Computed values

Q: What does r²SCAN+rVV10 give for Pd₂SnTe(202̄1) [P6̄m2, hexagonal]?
A: The surface energy is 1.03 J/m².

Task: estimate the DFT (LDA) result for LaNi₄Si(130) [Cmmm, orthorhombic] (NM calculation).
Answer: surface energy 1.99 J/m²

Q: What does DFT (PBEsol) give for the (410) surface of SrSc2O4 [Pnma]?
A: The surface energy is 1.31 J/m².

Q: What does DFT (r2SCAN) give for Ba₁₆Ag₈Sc₇GaO₃₂(114) [I4/mmm, tetragonal]?
A: The surface energy is 0.97 J/m².

Task: estimate the DFT (r2SCAN) result for the (01-11) surface of VCrGeC [P-3m1] (no spin).
Answer: surface energy 1.83 J/m²

Q: What does DFT (r2SCAN) give for TiVIr₂(001) [Cmcm, orthorhombic]?
A: The surface energy is 2.83 J/m².

Task: estimate the r²SCAN+rVV10 result for the (011) surface of InSe3 [P1].
Answer: surface energy 0.18 J/m²

Task: estimate the DFT (r2SCAN) result for ordered Hf₂.₅Zr₁.₅N(001) [C2/m, monoclinic].
Answer: surface energy 2.12 J/m²